DFT results

graphite (C) in P63/mmc, +1.12% shear strain between [1-100] and [11-20]
functional: r2SCAN+rVV10
strain energy Es: 1.563 meV atom⁻¹
τ: 5.122 GPa

2H-SnS2 in P-3m1, -3.6% biaxial strain in the (0001) plane
functional: HSE06
calculated bandgap energy: 2.12 eV
experiment: unstrained SnS2 (P-3m1): band gap 2.17 eV

HfZrO4 in No. 115
functional: GGA-PBE
remark: doubtful
mh* (harmonic average over directions): 1.547 m_e

HfSnO4 in No. 65, -1.5% uniaxial strain along [010], other dimensions held
functional: PET-MAD-S 1.6 (machine-learned potential)
remark: without LO-TO splitting
highest phonon wavenumber at q = 0 (without LO–TO splitting): 800 1/cm

HfSn2 in P6222, +2.4% biaxial strain in the (0001) plane, other dimensions held
functional: GGA-PBEsol
calculated bandgap energy: 0.00 eV

In2AlAs2Sb in No. 119
functional: PET-MAD-S 1.6 (machine-learned potential)
second-order elastic constant C44: 36.26 GPa
Poisson's ratio from the Hill-averaged bulk and shear moduli: 0.290
calculated Vickers hardness (empirical relation): 4.164 GPa
aggregate compressional wave velocity VP: 4.253 km/s
transverse wave speed cT in a polycrystalline solid: 2.314 km/s
Debye temperature from elastic constants: 251.9 K

Mg3Zn3In4N8 in No. 5
functional: PET-OMat-S (machine-learned potential)
mean atomic volume: 14.2 Å^3/atom

Ge3Hf3N8 in No. 6
functional: r²SCAN
remark: doubtful: it includes the strain energy of another functional's geometry
formation energy per atom: -0.84 eV/atom

stannite Cu2CdSnS4, +2.4% biaxial strain in the (001) plane, other dimensions held
functional: SevenNet-l3i5 (machine-learned potential)
strain energy Es: 9.895 meV atom⁻¹
mean in-plane stress (negative in compression): 2.869 GPa

Ge3Si3N8 in No. 174, -1% uniaxial strain along [0001]
functional: LDA
calculated minimum direct band gap: 2.932 eV

PtSi in No. 198
functional: GGA-PBEsol
near-Fermi-level density of states (DOS, window half-width ≈ 0.2 eV): 0.212 states/eV per atom

KLiTaNbO6 in No. 5
functional: optB88-vdW
remark: doubtful
electron effective mass: 2.63 m_e

InAl3N4 in P3m1
functional: LDA
calculated bandgap energy: 1.45 eV

GeSi7 in Pmm2, at 1 GPa
functional: GGA-PBEsol
maximum first-shell Ge–neighbour separation r_max: 2.387 angstrom
volume strain εV: -1.066 %

In6P2As3Sb in No. 156, +1% biaxial strain in the (0001) plane
functional: PET-OMAD-S (machine-learned potential)
mean atomic volume: 22.8 Å^3/atom

Nb5Al2C3 in No. 166, +2.25% biaxial strain in the (0001) plane, other dimensions held
functional: GGA-PBEsol
average nearest-neighbor distance ⟨dNN⟩: 2.334 angstrom
d_min(C–first shell): 2.182 angstrom
maximum first-shell C–neighbour separation r_max: 2.251 angstrom